hexagonal ZrN (zirconium nitride) (P6₃/mmc, No. 194) by DFT-LDA (remark: doubtful) -> electronic DOS in a window of about ±0.2 eV centered on the Fermi energy 0.299 states/eV per atom, average electron speed at the Fermi level 5.879 10⁵ m/s
rhombohedral Cd₂Cs₂I₃Br₃ (R3̄m, No. 166) by DFT-LDA -> mean atomic volume 35.1 Å³ per atom
Cd2AlIn3O8 (R-3m), +1.2% biaxial strain in the (0001) plane by DFT (PBE) -> mean atomic volume 13.7 Å³ per atom
Ge2N2O (Imm2), -3% uniaxial strain along [010] by HSE06@PBE -> calculated lowest direct bandgap 4.427 eV
orthorhombic GaAl₅As₆ (gallium aluminum arsenide) (Pmm2, No. 25), -1% [010] uniaxial strain by PBE0@PBE -> calculated lowest direct bandgap 2.745 eV
tetragonal AgY₂Ge₂ (silver yttrium germanide) (P4/mbm, No. 127) by rSCAN -> electronic DOS in a window of about ±0.2 eV centered on the Fermi energy 0.466 states/eV per atom
CuAu-ordered Ga2SbAs (P-4m2), +2.25% biaxial strain in the (100) plane by PET-OMAD-S+D3(BJ) (machine-learned potential) (remark: without LO-TO splitting) -> highest Γ-point phonon frequency 241 cm^-1
hexagonal GaInSeTe (P6̄m2, No. 187) by r²SCAN+D4 -> electron effective mass m* 0.10 m_0
trigonal CsKBr₂ (cesium potassium bromide) (P3̄m1, No. 164), (0001) biaxial strain, ε = +1.5% by DFT (PBE) -> calculated energy gap 4.20 eV
tetragonal TaNb₂Ru₃ intermetallic (P4/mmm, No. 123) by SevenNet-0 (machine-learned potential) -> B_0 216 GPa
trigonal SnGe₃ (tin germanide) (P3m1, No. 156), (112̄0) biaxial strain, ε = +1.5% by r2SCAN meta-GGA -> calculated energy gap 0.00 eV
In₅GaSe₆ (indium gallium selenide), 2D form, isotropic in-plane strain of -1.5% by DFT (PBEsol) -> electron effective mass m* 0.18 m_0
MnRuCo2Ge2 (P-3m1) by PET-OMat-S (machine-learned potential) -> mean atomic volume 12.7 Å³ per atom
orthorhombic GaIn₃AsSb₃ (Pmm2, No. 25), +1.6% [010] uniaxial strain by DFT (PBEsol) -> mean atomic volume 31.7 Å³ per atom
monoclinic AlGaNP (Cm, No. 8), (010) biaxial strain, ε = -2% by DFT (PBEsol) -> mean atomic volume 14.6 Å³ per atom
trigonal LiTiTe₂ (lithium titanium telluride) (P3̄m1, No. 164) by DFT (PBEsol) -> mean atomic volume 22.3 Å³ per atom